Calculated properties

[LAK on r²SCAN geometries] non-crystalline InGaZnO₄ formed by cooling at 270 kelvin per picosecond, Zn atom (neighbours O at 1.86, 1.95 and 2.10 Å; H at 1.69 Å; nearest metal Zn at 2.70 Å; 1.69 Å from the defect) at an O vacancy holding one H (charge 0; as H on metal; the missing O was bonded to 1 In and 3 Zn; nearest metals Zn at 1.9 Å, Zn at 2.1 Å, Zn at 2.3 Å, In at 2.5 Å and Ga at 3.7 Å) (remark: not checked against measurements; a learned potential made the glass; the structure isn't a minimum in HSE06; the isotropic part lacks core polarization; this form is never the stable one in HSE06): A_iso(⁶⁷Zn) = 15.9 MHz, ⁶⁷Zn HFC tensor principal value of least magnitude = 14.6 MHz, ⁶⁷Zn hyperfine principal value (intermediate in magnitude) = 14.9 MHz, largest-magnitude principal value of the ⁶⁷Zn hyperfine tensor = 18.2 MHz
[HSE06 on r²SCAN geometries] a-In–Ga–Zn–O with cation ratio In:Ga:Zn = 2:3:1, Zn atom (neighbours O at 1.99, 2.00, 2.04, 2.13 and 2.25 Å; nearest metal Ga at 2.66 Å; 4.32 Å from the defect) at an O vacancy holding one H (charge 0; as H on metal; the missing O was bonded to 1 In, 2 Ga and 1 Zn; nearest metals Ga at 1.8 Å, Ga at 2.2 Å, In at 2.4 Å, Zn at 2.9 Å and Ga at 3.6 Å) (remark: not checked against measurements; a learned potential made the glass; it may ionize in a larger cell; the isotropic part lacks core polarization; this form is never the stable one in HSE06): A_iso(⁶⁷Zn) = 76.8 MHz, ⁶⁷Zn HFC tensor principal value of least magnitude = 70.9 MHz, ⁶⁷Zn hyperfine principal value (intermediate in magnitude) = 72.6 MHz, largest-magnitude principal value of the ⁶⁷Zn hyperfine tensor = 87.0 MHz